Simulation summary

[r²SCAN with HSE06 band edges + a polaron self-interaction correction] Al7GaN8 (Cm), Li substitutional on Al, atomically ordered alloy, substitution at the 2a Wyckoff site, 4 neighbouring N atoms, average site–N distance 1.90 Å (remark: a lower state may be missing): zero phonon line (electron capture at charge -1) = 3.12 eV, relaxation energy (electron capture at charge -1) = 0.76 eV, mean phonon energy (electron capture at charge -1) = 76 meV, lower bound on the Huang Rhys factor (electron capture at charge -1) = 10.0, classical barrier to nonradiative capture (electron capture at charge -1) = 1.82 eV, emission width at 300 K (electron capture at charge -1) = 0.60 eV